r²SCAN+D3(BJ) run on ordered W0.5Mo0.5S2 (space group P-6m2) (remark: without LO-TO splitting) finished: ω_max(Γ) = 474 cm⁻¹